Calculated properties

Q: What does HSE06 ΔSCF on r2SCAN geometries give for the P_Ge–Bi_Ge pair in diamond-cubic germanium in #227 (at the measured lattice, charge 0, atom: Ge with 1 P at 2.36 Å and 3 Ge at 2.45 to 2.47 Å, 2.4 Å from the defect) (remark: such values missed their lab check; one k-point can split like atoms by about 0.3 eV)?
A: The Ge 2p core-level shift relative to the perfect crystal is 0.14 eV.

Q: What does PBEsol ΔSCF on HSE06 geometries give for a Ge atom (bonded to 1 H at 1.53 Å and 3 Ge at 2.40 to 2.46 Å; 0.9 Å into the Ge from the interface) in a stack of GeO2/Ge(001) interface (remark: atoms' shifts narrowly missed their lab check; one small model of the interface)?
A: The EB − ⟨EB⟩ for Ge 2p (average taken inside the Ge layer) is -0.14 eV, the ΔEB(Ge 2p, initial state) relative to the Ge interior mean is -0.28 eV and the core-hole screening contribution to the Ge 2p shift with respect to the average line inside the elemental germanium is 0.14 eV.